Computed values

- dissociative electron attachment to gas-phase SFBr yielding SBr⁻ + F: r2SCAN-D4//ωB97X-D3(BJ) (remark: not checked against measurements) thermodynamic threshold (T = 0 K) 1.04 eV
- gas-phase ion-pair formation e⁻ + Ta(CH2Ph)Cl4 → Ta(CH2Ph)Cl3⁺ + Cl⁻ + e⁻: B2GP-PLYP-D3(BJ)//ωB97X-D3(BJ) (remark: not checked against measurements) thermodynamic threshold (T = 0 K) 6.53 eV
- gas-phase dissociative ionization e⁻ + MoCpH → MoH⁺ + Cp + 2 e⁻: PBE0-D3(BJ)//ωB97X-D3(BJ) (remark: not checked against measurements; a ground state's spin is unsure) thermodynamic threshold (T = 0 K) 10.65 eV
- gas-phase dissociative electron attachment e⁻ + SiCpMe2 → SiCpMe + CH3⁻: PBE0-D3(BJ)//ωB97X-D3(BJ) (remark: not checked against measurements) thermodynamic threshold (T = 0 K) 2.26 eV
- gas-phase electron-impact dissociative ionization e + GeHCl2 → GeHCl⁺ + Cl + 2e: PBE0-D3(BJ)//ωB97X-D3(BJ) (remark: not checked against measurements) thermodynamic threshold (T = 0 K) 11.97 eV
- gas-phase dissociative electron attachment e⁻ + GaMe2(OSiH3) → GaMe2⁻ + SiH3O: ωB97M-V//ωB97X-D3(BJ) (remark: not checked against measurements) thermodynamic threshold (T = 0 K) 3.90 eV
- process e⁻ + Ti(NH2) → Ti⁻ + NH2 (DEA, gas phase): PBE0-D3(BJ)//ωB97X-D3(BJ) (remark: not checked against measurements) thermodynamic threshold (T = 0 K) 3.25 eV
- reaction SiHFBrI(g) + e⁻ → SiHFBr(g) + I⁻(g): PBE0-D3(BJ)//ωB97X-D3(BJ) (remark: not checked against measurements) thermodynamic threshold (T = 0 K) 0.21 eV
- the gas-phase ion-pair formation e⁻ + GeMeI2 → GeMeI⁺ + I⁻ + e⁻: ωB97M-V//ωB97X-D3(BJ) (remark: not checked against measurements) thermodynamic threshold (T = 0 K) 6.88 eV
- the gas-phase dissociative electron attachment e⁻ + SbCl2(OMe) → SbCl2 + OCH3⁻: r2SCAN-D4//ωB97X-D3(BJ) (remark: not checked against measurements) thermodynamic threshold (T = 0 K) 1.54 eV
- the gas-phase dissociative ionization e⁻ + C2H5F → CH2F⁺ + CH3 + 2 e⁻, parent molecule: fluoroethane: ωB97M-V//ωB97X-D3(BJ) thermodynamic threshold (T = 0 K) 12.89 eV
- dissociative ionization of gaseous SiH3(NCO) to SiH3⁺ + NCO + 2e⁻ by electron impact: B2GP-PLYP-D3(BJ)//ωB97X-D3(BJ) (remark: not checked against measurements) thermodynamic threshold (T = 0 K) 13.08 eV
- dissociative electron attachment to gas-phase WClBr yielding WBr⁻ + Cl: PBE0-D3(BJ)//ωB97X-D3(BJ) (remark: not checked against measurements; a ground state's spin is unsure) thermodynamic threshold (T = 0 K) 3.08 eV
- gas-phase ion-pair process e⁻ + HfO(OH)2 → HfO(OH)⁺ + OH⁻ + e⁻: r2SCAN-D4//ωB97X-D3(BJ) (remark: not checked against measurements) thermodynamic threshold (T = 0 K) 10.73 eV
- gas-phase dissociative electron attachment e⁻ + Rh(MeCp)(C4H6) → Rh(C4H6) + MeCp⁻, ligand: butadiene: r2SCAN-D4//ωB97X-D3(BJ) (remark: not checked against measurements) thermodynamic threshold (T = 0 K) 2.85 eV
- the gas-phase dissociative electron attachment e⁻ + TeMe2 → TeMe + CH3⁻: CCSD(T)//ωB97X-D3(BJ) (remark: not checked against measurements) thermodynamic threshold (T = 0 K) 2.14 eV